First-principles data

formula	case	theory	remark	ΔE_B(Ga 1s, initial state) with respect to the pristine-film Ga average [eV]	initial-state ΔBE(Ga 1s) vs. the same atom without the defect [eV]
amorphous gallium-zinc oxide (2:1 Ga:Zn)	Ga atom (bonded to 4 O; 3.15 Å from the defect) at an O vacancy holding one H (charge -1; as H on metal; the missing O was bonded to 2 Ga and 1 Zn; nearest metals Ga at 1.7 Å, Zn at 2.0 Å, Ga at 2.5 Å, Zn at 3.0 Å and Ga at 3.1 Å)	r2SCAN	not checked against measurements; a learned potential made the glass; metals trap two of the electrons; without the cell's charged background, about 0.2 eV higher per unit of positive charge; with the core hole its sign may differ	-0.06	0.14
amorphous Ga-Zn oxide (Ga:Zn = 5:1)	Ga atom (bonded to 4 O; 3.47 Å from the defect) at an O vacancy holding one H (charge -1; as H on metal; the missing O was bonded to 3 Ga; nearest metals Ga at 1.5 Å, Ga at 1.5 Å, Ga at 1.8 Å, Ga at 3.3 Å and Ga at 3.5 Å)	r2SCAN	not checked against measurements; a learned potential made the glass; metals trap two of the electrons; without the cell's charged background, about 0.2 eV higher per unit of positive charge; with the core hole its sign may differ	0.28	-0.07
amorphous In-Ga oxide (In:Ga = 1:2)	Ga atom (bonded to 4 O; 2.83 Å from the defect) at an O vacancy with one H 3.4 Å away (charge +1; as H on metal; the missing O was bonded to 1 In and 3 Ga; the metals nearest to the vacant site are Ga at 1.8 Å, Ga at 2.0 Å, Ga at 2.2 Å, In at 2.7 Å and Ga at 3.3 Å)	r2SCAN	not checked against measurements; a learned potential made the glass; without the cell's charged background, about 0.2 eV higher per unit of positive charge; with the core hole its sign may differ	0.34	0.20
a-InGaZnO (In:Ga:Zn = 1:4:1)	Ga atom (bonded to 6 O; 3.65 Å from the defect) at interstitial H (charge +1; as a hydroxyl; nearest metals Ga at 2.5 Å, Ga at 2.6 Å, Ga at 2.6 Å, Ga at 3.1 Å and Ga at 3.2 Å)	r2SCAN	not checked against measurements; a learned potential made the glass; without the cell's charged background, about 0.2 eV higher per unit of positive charge; with the core hole its sign may differ	0.09	0.22